Crystal, Symmetry, System, Functional, Remark, Result
Ir in place of one Mo atom 0.7 Å below the stepped Mo(321) surface, -, -, rev-vdW-DF2, -, height of Ir above the clean surface's top atoms -0.85 Å; displacement of Ir from the lattice site 0.11 Å; distance from Ir to the nearest Mo 2.57 Å; Bader charge of Ir -1.11 e; largest displacement of a host atom 0.08 Å
polar orthorhombic HfO2, "Pca2_1, orthorhombic", "La_Hf center, charge +2, spin 3/2, about C1 symmetry, nucleus: O with 3 Hf at 2.08 to 2.30 Å and 1 O at 2.26 Å, 2.79 Å from the atom with the most spin", DFT-HSE06, "a lower, rearranged state exists; the ground state is unsure; the defect's images may have set the spin's place; the electron may be partly the host's own", isotropic ¹⁷O hyperfine coupling a -17.9 MHz; axial ¹⁷O hyperfine coupling b (A∥ = a + 2b) -26.1 MHz; quadrupole coupling eQVzz/h of ¹⁷O -8.06 MHz; field-gradient asymmetry η 0.26; net spin on the atom (in its Voronoi cell) 0.489 electrons; net s spin on the atom (in its PAW sphere) 0.010 electrons
α-cristobalite SiO2(101) surface with 4.9 single silanol groups per nm², -, "V atom (in C3H8O2V; bonded to 2 O and H, and to O of the surface) of the adsorbed product of the step O-VO(OiPr)2* → O-VHO(OiPr)* + Me2C=O (earlier: VO(OiPr)3 binds at O-H and loses OiPr as iPrOH), coverage 0.61 per nm²", PBEsol ΔSCF on r²SCAN+rVV10 geometries, "not checked against measurements; the product may have lower forms; less sure, as electrons probably drifted into a level that the hole pulls down; less sure for a transition metal in a compound", core-level V 2p3/2 binding-energy shift (relative to V bonded to 4 O in gaseous VO(OiPr)3) 0.27 eV
bilayer of α-In2Se3-type In2S3 (fourfold side up) on α-In2Se3-type In2S3 (fourfold side down) with its upper layer shifted 1/6 of the cell's long diagonal from AbBcA AcBbA stacking, -, "at +2% biaxial strain, sites lettered from the bottom, anions in capitals, AbBcA BaCcB is at 1/3", r²SCAN+rVV10, not checked against measurements, energy relative to AbBcA BaCcB stacking 64.20 meV per unit cell; interlayer spacing between the facing atomic planes 3.309 Å; electrostatic potential step (vacuum above minus below) -5.0 mV
amorphous Ga-Zn oxide (Ga:Zn = 1:1), -, "Zn atom (bonded to 4 O; 3.82 Å from the defect) at an O vacancy with one H 2.2 Å away (charge -1; as H on metal; the missing O was bonded to 1 Ga and 3 Zn; the metals nearest to the vacant site are Zn at 1.5 Å, Zn at 1.9 Å, Zn at 2.1 Å, Ga at 2.3 Å and Ga at 3.4 Å)", HSE06 on r²SCAN geometries, such values missed their lab check; a learned potential made the glass; the structure isn't a minimum in HSE06; metals trap two of the electrons, quadrupole coupling C_Q of ⁶⁷Zn 31.2 MHz
"single F atom on free-standing h-BN (monolayer), four-atom vacancy of one N and its three neighbours, 6 rim–H terminations", -, -, HSE06-D3(BJ) on r²SCAN+rVV10 geometries, barely checked against measurements, "binding energy (at its deepest site, against the free atom, positive if bound) 1.63 eV; energy relative to ½ F2 (at its deepest site) -0.87 eV; energy relative to an adatom on the pristine sheet (at its deepest site) -0.54 eV"
amorphous In-Zn oxide (In:Zn = 1:1), -, "O atom (neighbours Zn at 1.99 Å (which has 4 O), In at 2.10 Å (6 O), In at 2.23 Å (6 O), In at 2.28 Å (5 O)), defect-free, quenched sample 5", LAK ΔSCF on r²SCAN geometries, not checked against measurements; a learned potential made the glass, core-level O 1s binding-energy shift (relative to its element's mean in the defect-free film) 0.01 eV
monoclinic ZrO2, P21/c, "Cl on O's site next to a vacancy of O, charge 0, spin 1/2, on the O site with 3 Zr at a mean 2.09 Å and the O site with 3 Zr at a mean 2.09 Å, about C1 symmetry, nucleus: Zr with 5 O at 2.11 to 2.34 Å and 1 Cl at 2.42 Å, with the most spin", r²SCAN on HSE06 geometries, "hardly checked against measurements for such a metal; the orbital term is left out, and may be large; the isotropic part lacks core polarization; in a test radical the isotropic part was over 25% off the all-electron value", axial ⁹¹Zr hyperfine coupling b (A∥ = a + 2b) 10.2 MHz
CoSi2, "Fm-3m, cubic", "random distribution of Zn on the Co sublattice, 2.9 per 100 lattice sites, or 9% of the Co sites", r²SCAN on PBEsol geometries, -, density of states at the Fermi level 0.25 states/(eV atom)
rutile SnO2, P42/mnm, "Y on Sn's site, net spin 1 μB at charge 0 and 0 μB at charge -1", DFT-HSE06, such energies were too low in their lab check, vertical emission energy if radiative (electron capture at charge 0) 1.04 eV; vertical photoionization energy (hole release from charge 0) 1.82 eV
c-Si, -, "I_Si center, charge +2, 1 unpaired electron, no free-carrier scattering, 1e20 defects/cm³", r²SCAN + T-matrix and Boltzmann transport, this method missed its lab check on dopants that give free carriers; leaves out scattering by the defect's spin or reorientation, mean phonon-defect scattering rate from the force-constant change alone (1 THz) 0.48 ns⁻¹; mean phonon-defect scattering rate from the force-constant change alone (1.5 THz) 2.8 ns⁻¹; mean phonon-defect scattering rate from the force-constant change alone (2 THz) 12 ns⁻¹; mean phonon-defect scattering rate from the force-constant change alone (3 THz) 240 ns⁻¹; mean phonon-defect scattering rate from the force-constant change alone (4 THz) 160 ns⁻¹; mean phonon-defect scattering rate from the force-constant change alone (6 THz) 120 ns⁻¹
CNH2(ads) → NH2(ads) + C(ads) on the mixed Al/Cu-terminated θ-CuAl2(101) surface, -, -, rev-vdW-DF2, -, C-N distance in the transition state (breaking bond) 2.24 Å; magnitude of the transition state's imaginary frequency (rigid slab) 309 cm-1; net Bader charge on the adsorbate in the transition state -2.59 e; zero-point correction to the forward barrier -0.10 eV
Si3N4/GaN system (polar GaN orientations), -, N atom (bonded to 3 Si at 1.71 to 1.83 Å; 4.8 Å from the defect's centre; 5.3 Å into the amorphous Si3N4 from the interface at the N face (000-1) of GaN) at an N vacancy (charge -1; 5.1 Å into the amorphous Si3N4 from the interface at the Ga face (0001) of GaN) in a stack, DFT-HSE06, one small model of the interface; includes a wider rearrangement of the stack; atoms move off their sites; a lower structure may be missing, intrinsic-atomic-orbital (IAO) charge of N (ground state) -1.12 e
the aqueous equilibrium [La(C2H3O2)(H2O)8]²⁺ ⇌ [La(C2H3O2)(OH)(H2O)7]⁺ + H⁺, -, "ligand, in any protonation state: acetate", PBE0-D3(BJ)/SMD//B3LYP-D4 with 12 explicit outer waters, the same calculation in ωB97M-V/SMD missed its lab check; the method's mean absolute error on like measurements is 2.2 log units, pKa at 25 °C 8.5
CH3CH2I* → CH3CHI* + H* on Ru(0001) precovered with 1.3 dmbd nm⁻², -, "1.59 nm² cell, dmbd: 2,3-dimethylbutadiene", optB88-vdW//rev-vdW-DF2, not checked against measurements, reaction energy (each species adsorbed separately) 1.67 eV
clean InP(110), -, "reaction In(CH3)3(g) → In(CH3)2* + CH3* (dissociative adsorption; In(CH3)2 goes to the P atom and CH3 to the In atom) at two top atoms that face each other across a trough (bare In and bare P), 1.47 nm² cell", r²SCAN+rVV10, -, zero-point correction to the adsorption energy before reaction 0.01 eV; zero-point correction to the reaction energy (from the separated reactants to the product) 0.01 eV
"acetic acid adsorbed on bare tetragonal W2N(001), of the β-Mo2N type", -, "coverage 0.68 per nm², intact", r²SCAN+rVV10, "this method missed its lab check; the surface is metastable, as it has a lower form; at best metastable, as a reacted form is lower in r2SCAN+rVV10", adsorption energy (negative if bound) -2.60 eV
3C-SiC, "F-43m, cubic", "(B_C + P_Si) complex, 3C polytype, charge +1, spin 1/2, about Cs symmetry, nucleus: C with 4 Si at 1.87 to 1.89 Å, 3.15 Å from the atom with the most spin, mean of 2 alike", DFT-HSE06, probably depends on the cell's size, principal ¹³C hyperfine value (smallest in size) -0.50 MHz; principal ¹³C hyperfine value (middle in size) -0.87 MHz; principal ¹³C hyperfine value (largest in size) 7.26 MHz; core-polarization part of the isotropic ¹³C hyperfine coupling -2.76 MHz
"t-ZrO2 (101) slab in vacuum (P42/nmc, 6 cation layers)", -, "indexed on a 3.6 × 3.6 × 5.2 Å cell, bare, doped with 1 Al for Zr and 1 F for O per 45 Å² cell, dopants in the middle layers", r²SCAN+rVV10, not checked against measurements; the k-mesh can miss a band edge, ionisation energy (face with the higher vacuum level) 7.14 eV; ionisation energy (face with the lower vacuum level) 7.11 eV; electron affinity (face with the higher vacuum level) 2.91 eV; electron affinity (face with the lower vacuum level) 2.87 eV; calculated band gap (counting any surface states) 4.23 eV
C on Ga's site with added H near the interface of Al2O3 on cation-terminated In0.5Ga0.5As(001), -, "2.9 Å into the In0.5Ga0.5As from interface 1, the upper cation-terminated (001) face of In0.5Ga0.5As against Al2O3", DFT-HSE06, one site in one model, net spin moment (charge state -2) 0.00 μB
one Ag adatom on the Pt(111) surface biaxially compressed by 1.5%, -, -, transition-state theory on r²SCAN+rVV10, not checked against measurements; the program warned about an electronic state, rate per path of hopping in the easiest direction (25 °C) 1.8e+10 s⁻¹; rate per path of hopping in the easiest direction (100 °C) 4.4e+10 s⁻¹
amorphous oxide with a metal composition of In:Ga:Zn = 10:1:1, -, "In atom (bonded to 5 O at 2.06 to 2.19 Å), defect-free, quenched sample 7", r²SCAN with semicore states, "such values missed their lab check, which had only other elements; a learned potential made the glass", quadrupole coupling C_Q of ¹¹⁵In 201 MHz
1T-HfS2, "P-3m1, trigonal", Pd_i center, r²SCAN+rVV10 with HSE06 band edges, a lower state may be missing; a charge may not be stable, zero phonon line (electron capture at charge +1) 1.11 eV; relaxation energy (electron capture at charge +1) 0.56 eV; emission width at 300 K (electron capture at charge +1) 0.41 eV
O-modified Cu(111) (9.1 O nm⁻² added to the bare surface), -, "recoil ejection of Cu from the surface, kick along the outward normal to the Cu atom, which has 6 Cu-Cu and 2 Cu-O bonds to the surface and lies 0.75 Å below the highest atom, 0.66 nm² cell at 0 K", r²SCAN molecular dynamics, "not checked against measurements; may be off, as the trajectory didn't conserve energy well", outward kinetic energy left to the Cu once it has escaped (estimated after a recoil of 7.825 eV) 0.54 eV
amorphous oxide with a metal composition of In:Ga:Zn = 1:2:1, -, "Ga atom (neighbours O at 1.84, 1.85 and 1.91 Å; H at 1.64 Å; nearest metal Zn at 2.71 Å; 1.64 Å from the defect) at an O vacancy holding one H (charge +1; as H on metal; the missing O was bonded to 2 In and 1 Ga; nearest metals Ga at 1.9 Å, In at 2.3 Å, In at 2.3 Å, Zn at 3.0 Å and In at 3.7 Å)", HSE06 ΔSCF on r²SCAN geometries, "not checked against measurements; a learned potential made the glass; without the cell's charged background, about 0.2 eV higher per unit of positive charge", core-level Ga 2p binding-energy shift (relative to its element's mean in the defect-free film) 0.20 eV
ZnMgO2, "Pmc2_1, orthorhombic", "B_O center, an ordered alloy, on the 2a site with 2 Mg + 2 Zn neighbours at a mean 1.98 Å", DD-RSH-CAM, the host's gap may be too wide, transition level above valence band (+3/+1) 4.17 eV; transition level below conduction band (+3/+1) 1.56 eV; transition level above valence band (+1/-1) 5.58 eV; transition level below conduction band (+1/-1) 0.15 eV
"substitutionally Ga-doped Zn2SnO4 (P4122) (12.5% of Zn sites, 3.1×10²¹ cm⁻³)", -, "periodic array of neutral dopants, site beside 6 O, at the undoped r2SCAN lattice, site symmetry 2, no spin-orbit coupling", DFT-r2SCAN, "not checked against measurements; another form is close in energy, and other methods may prefer it", Fermi level above the conduction band edge (undoped host with as many electrons in jellium) 1.935 eV
amorphous fluorinated silicon oxide (SiOF) with 7 at.% fluorine (simulation cell Si36F8O68), -, "reaction Si-O + H2S → Si-SH + H-O of one molecule with one Si-O bond, at one 1.63 Å bond picked for a low product, with the attacked Si bonded to 4 O, and the leaving O to 2 Si at an angle of 128° to the bond", r²SCAN on r²SCAN+rVV10 geometries, not checked against measurements; the glass is a bond-switching model, energy of the molecule beside the bond before it reacts (relative to the free gas and the empty glass) 0.35 eV
"one HF molecule on a free-standing h-BN monolayer with a four-atom, N-centred triangular pore, each of the 6 pore-edge atoms saturated by one H", -, at the transition state for passing through, HSE06-D3(BJ) on r²SCAN+rVV10 geometries, -, calculated gap between the filled and empty levels at Γ (in a periodic sheet of 74 atoms) 5.51 eV
TiRu, "Pm-3m, cubic", "Hf_Ru center, rich limits set by the pure elements or spontaneous vacancies, ignoring other compounds", optB86b-vdW on r²SCAN geometries, not checked against measurements; may not be converged with the cell's size, "solution energy (Ru-rich, Hf from bulk Hf) 2.59 eV; solution energy (Ti-rich, Hf from bulk Hf) 1.06 eV"
H interstitial near the interface between HfO2/SiO2 and Si0.75Ge0.25(001) strained to Si, -, "0.6 Å into the Si0.75Ge0.25 from interface 1, the upper (001) face of Si0.75Ge0.25 against SiO2, bonded to 2 Si at charge +1, bonded to 1 Si at charge -1", DFT-r2SCAN, one site in one model; its rebonding leaves an atom further out short of a bond; the same calculation in HSE06 missed its lab check, transition level above valence band of Si0.75Ge0.25 (+1/-1) 0.26 eV
clean InAs(001)-β2(2×4), -, "reaction CBr4(g) → CBr3* + Br* (dissociative adsorption; CBr3 goes to the As atom and Br to the In atom) at a threefold atom at the trench's edge and the dimer atom that it bears (bare In and bare As), 2.96 nm² cell", RPBE//r²SCAN+rVV10, not checked against measurements, adsorption energy before reaction (negative if bound) 0.11 eV; reaction energy (from the separated reactants to the product) -1.25 eV